Simulation summary

a-InGaZnO4 (cooling rate 270 K/ps), Ga atom (bonded to 4 O; 3.65 Å from the defect) at an O vacancy holding one H (charge +1; as H on metal; the missing O was bonded to 1 In, 1 Ga and 2 Zn; nearest metals Ga at 1.9 Å, In at 2.2 Å, Zn at 2.3 Å, Zn at 2.5 Å and Zn at 3.6 Å) by r2SCAN (remark: such values missed their lab check; a learned potential made the glass; includes a lasting rearrangement of the glass) -> ⁷¹Ga quadrupolar coupling constant C_Q -16.1 MHz, EFG asymmetry parameter η 0.76